| compound | symmetry | functional | result |
|---|---|---|---|
| CeAcN2I | P21/m | r2SCAN+rVV10 | electrons per atom (filled shells, Ac 5f) 0.4; band centre from the valence band top (filled shells, Ac 5f) -1.96 eV; electrons per atom (filled shells, N 2p) 3.7; band centre from the valence band top (filled shells, N 2p) -1.35 eV; electrons per atom (filled shells, I 5p) 5.2; band centre from the valence band top (filled shells, I 5p) -3.19 eV |
| Ba2OClF | P3m1 | r2SCAN+rVV10 | electrons per atom (filled shells, F 2p) 5.8; band centre from the valence band top (filled shells, F 2p) -4.38 eV |
| TaNi2Cu | No. 139 | r²SCAN | electrons per atom (filled shells, Ta 5d) 4.2; band centre from the Fermi level (filled shells, Ta 5d) -3.55 eV; electrons per atom (filled shells, Ni 3d) 8.8; band centre from the Fermi level (filled shells, Ni 3d) -2.73 eV; electrons per atom (filled shells, Cu 3d) 9.6; band centre from the Fermi level (filled shells, Cu 3d) -3.90 eV |
| PtCrSnO6 | No. 102 | r²SCAN | electrons per atom (filled shells, Sn 5p) 0.8; band centre from the valence band top (filled shells, Sn 5p) -5.29 eV; electrons per atom (filled shells, O 2p) 4.9; band centre from the valence band top (filled shells, O 2p) -3.93 eV |
| Sr2Ag6GaAl | C2/m | r²SCAN | electrons per atom (filled shells, Ag 4d) 9.8; band centre from the Fermi level (filled shells, Ag 4d) -5.12 eV; electrons per atom (filled shells, Ga 4s) 1.5; band centre from the Fermi level (filled shells, Ga 4s) -6.55 eV; electrons per atom (filled shells, Ga 4p) 3.1; band centre from the Fermi level (filled shells, Ga 4p) -2.21 eV |
| La2Pt4Si3Sb | No. 115 | r²SCAN | electrons per atom (filled shells, Si 3p) 2.8; band centre from the Fermi level (filled shells, Si 3p) -3.90 eV; electrons per atom (filled shells, Sb 5s) 1.5; band centre from the Fermi level (filled shells, Sb 5s) -10.48 eV; electrons per atom (filled shells, Sb 5p) 3.2; band centre from the Fermi level (filled shells, Sb 5p) -4.63 eV |
| Mg7Sn | No. 139 | r²SCAN | electrons per atom (filled shells, Sn 5s) 1.8; band centre from the Fermi level (filled shells, Sn 5s) -7.55 eV; electrons per atom (filled shells, Sn 5p) 4.2; band centre from the Fermi level (filled shells, Sn 5p) -2.82 eV |
| YSn3S6 | P21/m | r²SCAN | electrons per atom (filled shells, Y 4d) 1.7; electrons per atom (filled shells, Sn 5s) 1.5; band centre from the Fermi level (filled shells, Sn 5s) -7.04 eV; electrons per atom (filled shells, Sn 5p) 1.8; electrons per atom (filled shells, S 3p) 4.6; band centre from the Fermi level (filled shells, S 3p) -3.30 eV |
| Au2CuIn | I-4m2 | r²SCAN | electrons per atom (filled shells, In 5p) 2.5; band centre from the Fermi level (filled shells, In 5p) -4.18 eV |
| CuFeIrS4 | No. 74 | r²SCAN | electrons per atom (filled shells, S 3p) 4.6; band centre from the Fermi level (filled shells, S 3p) -4.27 eV |
| Y2Zr2O5S2 | No. 139 | r²SCAN | electrons per atom (filled shells, S 3p) 4.8; band centre from the valence band top (filled shells, S 3p) -1.63 eV |
| Ca2NiPt4Sn3 | P-4m2 | r²SCAN | electrons per atom (filled shells, Ni 3d) 8.9; band centre from the Fermi level (filled shells, Ni 3d) -1.13 eV; electrons per atom (filled shells, Pt 5d) 9.1; band centre from the Fermi level (filled shells, Pt 5d) -3.66 eV; electrons per atom (filled shells, Sn 5s) 1.5; band centre from the Fermi level (filled shells, Sn 5s) -8.13 eV |